First-principles data

Pd3Bi2Te2 in C2/m, monoclinic was studied in r2SCAN, where its net magnetic moment μ equals 0.00 μ_B/atom.

Within r²SCAN+rVV10, Li3BiBr6 in C2/m, monoclinic is found to have a net magnetic moment μ of 0.00 μ_B/atom.

MgNi7C32O32 in R3, rhombohedral was studied in r²SCAN+rVV10 (remark: the magnetic order is undecided), where its net magnetic moment μ equals 0.03 μ_B/atom.

Within r2SCAN, KAg5Cd7 in Imm2, orthorhombic is found to have a net magnetic moment μ of 0.00 μ_B/atom.

Within r²SCAN+rVV10, Zr3Se3S in Cm, monoclinic (remark: the magnetic order is undecided) is found to have a net magnetic moment μ of 0.05 μ_B/atom.

Within r²SCAN+rVV10, Ba12Si3O5 in Ia-3d, cubic (remark: the magnetic order is undecided) is found to have a net magnetic moment μ of 0.04 μ_B/atom.

Within r²SCAN+rVV10, InSbTe3 in R3m, rhombohedral is found to have a net magnetic moment μ of 0.00 μ_B/atom.

scheelite-type ZrGeO4 was studied in r²SCAN+rVV10, where its net magnetic moment μ equals 0.00 μ_B/atom.

Si7C in P-43m, cubic was studied in r²SCAN+rVV10, where its net magnetic moment μ equals 0.00 μ_B/atom.

Within r2SCAN, Ti63Fe in Fmm2 (remark: the magnetic order is undecided) is found to have a net magnetic moment μ of 0.00 μ_B/atom.

Within HSE06+D3, As2S3 in Pnma is found to have a net magnetic moment μ of 0.00 μ_B/atom.

ZrTaCo4 in F-43m was studied in r2SCAN, where its net magnetic moment μ equals 0.83 μ_B/atom.

LiGeTaO5 in C2/c, monoclinic was studied in HSE06, where its net magnetic moment μ equals 0.00 μ_B/atom.

AgSc5S8 in C2/m, monoclinic was studied in r2SCAN, where its net magnetic moment μ equals 0.00 μ_B/atom.

Ag16Hg8CrSi7O32 in P1 was studied in r2SCAN, where its net magnetic moment μ equals 0.00 μ_B/atom.

CrW7S16 in P-6m2, hexagonal was studied in HSE06+D3, where its net magnetic moment μ equals 0.00 μ_B/atom.

chalcopyrite ZnSiSb2 was studied in HSEsol, where its net magnetic moment μ equals 0.00 μ_B/atom.

Ba(BrO3)2·H2O in C2/c, monoclinic was studied in r²SCAN+rVV10, where its net magnetic moment μ equals 0.00 μ_B/atom.

SrLa3MgAlO8 in Amm2, orthorhombic was studied in r2SCAN, where its net magnetic moment μ equals 0.00 μ_B/atom.

Within r²SCANh, BiScO4 in P2/c, monoclinic is found to have a net magnetic moment μ of 0.00 μ_B/atom.

Si4AsTe5 in Immm was studied in r²SCAN+rVV10, where its net magnetic moment μ equals 0.00 μ_B/atom.

Within r2SCAN, Ca8Zr3RuO16 in C2/m, monoclinic (remark: the magnetic order is undecided) is found to have a net magnetic moment μ of 0.07 μ_B/atom.

Cu5Ge in R32, rhombohedral was studied in r²SCAN+rVV10, where its net magnetic moment μ equals 0.00 μ_B/atom.

Within r2SCAN, CaGdO2 in R-3m, rhombohedral is found to have a net magnetic moment μ of 0.00 μ_B/atom.

Within r²SCAN+rVV10, Y2AgSe in Cmcm, orthorhombic is found to have a net magnetic moment μ of 0.00 μ_B/atom.

CsBa2As5 in Cmc21 was studied in r²SCAN+rVV10, where its net magnetic moment μ equals 0.00 μ_B/atom.

CuAuSn in F-43m, cubic was studied in r2SCAN, where its net magnetic moment μ equals 0.00 μ_B/atom.

Within r2SCAN, Fe3Pt4 in I4/mmm is found to have a net magnetic moment μ of 1.54 μ_B/atom.

Within r2SCAN, Ag2CdSnSe3S in P1 is found to have a net magnetic moment μ of 0.00 μ_B/atom.

Within r²SCAN+rVV10, Ag2CdSiTe4 in I-42m is found to have a net magnetic moment μ of 0.00 μ_B/atom.

La2Mo2O7 in Pnnm, orthorhombic was studied in r²SCAN+U, where its net magnetic moment μ equals 0.00 μ_B/atom.

Within r2SCAN, Mo6GaGe in Pm-3, cubic is found to have a net magnetic moment μ of 0.00 μ_B/atom.